DFT results

Ti3NbSi2Ge2 in Pm, +1.5% biaxial strain in the (001) plane; DFT-PBE; longest Ge bond length in the first coordination shell: 2.976 angstrom; out-of-plane strain ε⊥ for the (001) orientation: -1.436 %
ordered Ge0.25Si0.75O2 in C2, -1.5% biaxial strain in the (001) plane; DFT-PBE; longest Ge bond length in the first coordination shell: 1.755 angstrom; out-of-plane strain ε⊥ for the (001) orientation: -0.018 %
GeHf2O6 in C222; DFT-PBE; longest Ge bond length in the first coordination shell: 1.756 angstrom
Pb4C3Ge in Amm2, -1% uniaxial strain along [001]; DFT-PBEsol; longest Ge bond length in the first coordination shell: 2.597 angstrom; ⟨ε⊥⟩: 0.342 %
ordered GeS0.25Se0.75 in Pm, at 2 GPa; rev-vdW-DF2; longest Ge bond length in the first coordination shell: 2.591 angstrom; relative change in volume ΔV/V0: -5.676 %
MgGeSb2 in Pna21, +1% biaxial strain in the (001) plane; DFT-PBEsol; longest Ge bond length in the first coordination shell: 2.662 angstrom; out-of-plane strain ε⊥ for the (001) orientation: -0.701 %
Cr2TiGe6 in C222, -1.5% biaxial strain in the (001) plane; DFT-PBE; longest Ge bond length in the first coordination shell: 2.750 angstrom; out-of-plane strain ε⊥ for the (001) orientation: 0.670 %
Ni4GeSi3 in Pm, -3% biaxial strain in the (001) plane; DFT-PBEsol; longest Ge bond length in the first coordination shell: 2.639 angstrom; out-of-plane strain ε⊥ for the (001) orientation: 3.519 %
Pb5Ge3O8 in Cm, -1% biaxial strain in the (010) plane; rev-vdW-DF2; longest Ge bond length in the first coordination shell: 1.967 angstrom; out-of-plane strain ε⊥ for the (010) orientation: 0.391 %
SnGeSi6 in Cm, +1.6% biaxial strain in the (010) plane; DFT-PBE; longest Ge bond length in the first coordination shell: 2.485 angstrom; out-of-plane strain ε⊥ for the (010) orientation: -0.701 %
CrGe2S3 in Immm, +2.4% uniaxial strain along [001]; DFT-PBEsol; longest Ge bond length in the first coordination shell: 2.758 angstrom; ⟨ε⊥⟩: -0.792 %